SCAN gives ordered Ba0.25Sr0.75O (space group #221) (remark: doubtful: it includes the strain energy of another functional's geometry) an energy relative to the composition-weighted average of BaO and SrO in their Fm-3m forms of 49.58 meV atom⁻¹.